First-principles data

- D022 TiAl3 in I4/mmm: DFT-PBEsol (remark: without LO-TO splitting) highest optical phonon frequency at Γ 350 cm⁻¹
- BaRhO6I in P312: DFT-PBEsol (remark: without LO-TO splitting) highest optical phonon frequency at Γ 648 cm⁻¹
- Ruddlesden-Popper Ba2SnO4 in I4/mmm, +1.6% biaxial strain in the (001) plane, other dimensions held: DFT-r2SCAN (remark: without LO-TO splitting) highest optical phonon frequency at Γ 547 cm⁻¹
- Zr2Se in P-3m1: SevenNet-l3i5 (machine-learned potential) (remark: without LO-TO splitting) highest optical phonon frequency at Γ 208 cm⁻¹